Q: What does r2SCAN give for an O atom (bonded to 1 In, 2 Ga and 1 Zn; 2.64 Å from the defect) at an O vacancy holding two H (charge 0; as two H on metals; the missing O was bonded to 1 In, 1 Ga and 1 Zn; nearest metals Ga at 1.9 Å, Zn at 2.3 Å, In at 2.5 Å, Ga at 2.8 Å and Ga at 3.1 Å) in InGaZnO4 with an amorphous structure (remark: not checked against measurements; a learned potential made the glass; includes a lasting rearrangement of the glass; with the core hole its sign may differ)?
A: The O 1s BE shift (initial state only) vs. mean O BE of the defect-free film is 0.39 eV and the initial-state oxygen 1s core-electron binding energy minus that of the same atom without the defect is 0.17 eV.

Task: estimate the r2SCAN result for an O atom (bonded to 2 In, 1 Ga and 1 Zn; 3.32 Å from the defect) at an O vacancy (charge 0; the missing O was bonded to 1 In and 2 Ga; nearest metals Ga at 1.6 Å, Ga at 1.6 Å, In at 2.1 Å, Zn at 3.2 Å and In at 3.2 Å) in amorphous multicomponent oxide with In, Ga and Zn cations in a mole ratio of 2:1:1 (remark: not checked against measurements; a learned potential made the glass; with the core hole its sign may differ).
Answer: O 1s BE shift (initial state only) vs. mean O BE of the defect-free film -0.04 eV and initial-state oxygen 1s core-electron binding energy minus that of the same atom without the defect 0.06 eV